Calculated properties

| compound | space group | theory | remark | magnetic moment per atom [μ_B/atom] |
|---|---|---|---|---|
| Br6 Li1 Mn1 Tc1 | P312, No. 149 | r²SCAN+U+rVV10 | the magnetic order is undecided | 0.00 |